At the r2SCAN + T-matrix level, Sb_C in 3C-carborundum (charge +1) (remark: not checked against measurements; the defect's scattering is probably a little low; a weak resonance can come from the cell's size) shows a phonon-scattering resonance frequency f_res of 4.1 THz.